Computed values

I4/mmm XeF2(110) on R-3m Ba3As2O8(01-15) was studied in r2SCAN+rVV10, where its work of separation equals 0.35 J/m², its shortest distance across equals 2.75 Å and its interface dipole equals -0.51 eV.

Ni3Sn4(001)/MgSe2(100) was studied in r2SCAN+rVV10, where its shortest distance across equals 2.31 Å and its interface dipole equals -0.50 eV.

LaH2(111)/ScB2(10-11) was studied in r2SCAN+rVV10, where its work of separation equals 1.71 J/m², its shortest distance across equals 2.04 Å and its contact potential equals -1.26 eV.

Within r2SCAN+rVV10, Pnnm RuSb2(010) on P-3m1 BaMg2As2(10-11) is found to have a work of separation of 0.57 J/m², a shortest distance across of 2.76 Å and an interface dipole of 1.66 eV.

Within r2SCAN+rVV10, Cu(001) deposited on olivine-structured Mg2SiO4(100) is found to have a spacing of 2.10 Å.

Within dielectric-dependent PBE0, amorphous La0.9Al0.1O0.91N0.39 on Si (remark: a learned potential made the glass; this method failed its lab check) is found to have a calculated insulator gap of 3.104 eV.

Fm-3m Ba2MgWO6(110) on P-4m2 InGaAs2(112) [zincblende (110)] was studied in r2SCAN+rVV10 with HSE06 band edges, where its valence offset (film less substrate) equals -3.20 eV and its conduction offset (film less substrate) equals 0.53 eV.

Within r2SCAN+rVV10 with HSE06 band edges, P63mc ZnO(10-10) on R-3m RbNdO2(0001) (remark: 4f levels left out) is found to have a valence offset (film less substrate) of -1.74 eV and a conduction offset (film less substrate) of -4.01 eV.

Within r2SCAN+rVV10 with HSE06 band edges, Pm-3m ScAl3(100) on P4mm BaTiO3(100) (remark: this method failed a lab check: a barrier's change between two metals on one substrate) is found to have an electron barrier of 0.17 eV and a hole barrier of 3.11 eV.

the CuInS2(110)/ZnSnP2(110) heterojunction was studied in r2SCAN+rVV10 with dielectric-dependent hybrid r2SCAN band edges (remark: not checked against measurements), where its valence offset (film less substrate) equals -0.05 eV and its conduction offset (film less substrate) equals -0.68 eV.

SrTl(100)/As2Se3(010) was studied in r2SCAN+rVV10 (remark: this method failed a lab check: work of separation), where its work of separation equals 2.49 J/m².

SrSn0.5Ti0.5O3/Sr0.5Pb0.5ZrO3 grown on PrScO3(001) was studied in a dielectric-dependent hybrid + SOC (remark: this method failed a lab check: barrier for electrons), where its electron barrier from the first layer into the second equals 0.271 eV.

Within r2SCAN+rVV10, LaSe(100)/Ge2Sb2Te5(0001) (remark: this method failed a lab check: work of separation) is found to have a work of separation of 0.77 J/m².

Within r2SCAN+rVV10 with HSE06 band edges, the SiO2(001) (P4_12_12)/NaI(100) heterojunction is found to have a valence offset (film less substrate) of -2.77 eV and a conduction offset (film less substrate) of 0.32 eV.

a film of NbO on GaAs(001) was studied in DFT-r2SCAN, where its interface energy equals 0.02 J/m².

RhW on amorphous Al2O3 was studied in DFT-r2SCAN (remark: a learned potential made the glass; this method failed a lab check: effective work function on HfO₂), where its effective work function equals 4.459 eV.